Computed values

cubic ReMnSr₂O₆ (Fm-3m) (at 4 GPa) was studied in DFT-r2SCAN (remark: doubtful), where its density of states within about 0.2 eV of the Fermi level equals 0.399 states/eV per atom, its spin polarisation near the Fermi level equals -28.82 % and its largest spin moment on one atom equals 3.488 μB.
MgCdHg2Se4 (P-1) was studied in DFT-r2SCAN, where its electron effective mass equals 0.32 m_e.
tetragonal Cu₂BaO₂ (I4₁/amd) was studied in DFT (LDA) (remark: doubtful: it includes the strain energy of another functional's geometry), where its formation energy equals -1.49 eV/atom.
Within MACE-MPA-0+D3(BJ) (machine-learned potential), hexagonal LaSeH (P-6m2) is found to have a volume of 19.1 Å³/atom.